DFT results

formula & system & method & shortest bond distance around Ta at the energetically preferred domain-wall site [Å] & Bader partial charge of the tantalum atom at its most favorable site at the domain wall [e] & shortest bond distance around N at the energetically preferred domain-wall site [Å] & Bader partial charge of the nitrogen atom at its most favorable site at the domain wall [e] & shortest Ta bond length in the preferred domain [Å] & Bader partial charge of the tantalum atom in its preferred domain [e] \\
\hline
Ta-on-Hf, N-on-O substitutional pair at the (100)-oriented 180° wall in ferroelectric orthorhombic (Pca2₁) HfO$_{2}$ & with the tetragonal pattern reversed and the polar layers in register, charge 0, defect at (0, 0, 0) and (0.25, -0.25, 0.25) of the non-polar parent's cell, 3-fold O site, one defect per 51 Å² of wall & r²SCAN+rVV10 & 1.89 & 2.89 & 1.89 & -1.60 & 1.91 & 2.91 \\